| Compound | Space group | Functional | Mean nearest-neighbor distance dNN(Hf) [Å] | Mean nearest-neighbor distance dNN(Zr) [Å] |
|---|---|---|---|---|
| monoclinic C1 Hf1 Zr5 | Cm, #8 | DFT-r2SCAN | 2.246 | 2.282 |